Calculated properties

With ωB97M-V//r²SCAN+rVV10, we obtain for the reaction O-H* + Ru(EtCp)2 → O-Ru(EtCp)* + EtCpH (Ru(EtCp)2 = bis(ethylcyclopentadienyl)ruthenium) at a full inhibitor layer of (dimethylamino)trimethylsilane (bound by SiMe3(NMe2) + H* → SiC3H9* + C2H7N; 0.7 per nm²) on methylated amorphous SiO2 (a model of SiOCH), with 2.8 Si-CH3 and 1.4 OH per nm² (1.45 nm² cell) (remark: not checked against measurements; one patch of a glass that a learned potential made; the slab may have a lower form) a TS energy relative to separated reactants of 2.01 eV, an activation energy from the adsorbed state of 2.84 eV, a transition-state energy difference between the inhibited and uninhibited surfaces (inhibited − uninhibited, each at its best site) of 0.57 eV, a final-state energy with products adsorbed, relative to reactants at infinite separation of 1.19 eV and a reaction energy from the separated reactants to the separated products of 2.47 eV.